crystal  symmetry  theory  remark  result
cesium manganate (Cs2MnO4)  Pnma  r²SCAN+U  the magnetic order is undecided  total magnetic moment per atom 0.14 Bohr magnetons per atom
Cu-Zn-Al compound Cu2ZnAl  P4/mmm  r2SCAN  -  ρ_calc 7.22 g/cm³; decomposition energy ΔEd (compound minus competing phases) 10 meV/atom; energy of cohesion 3.39 eV atom⁻¹; Fermi-level density of states 0.19 per eV per atom